{"formula": "SrPdIn3Ga intermetallic", "sg": "Cm", "xc": "r2SCAN", "minimum distance from Pd to its nearest neighbors [Å]": 2.526, "longest Pd bond length in the first coordination shell [Å]": 2.831}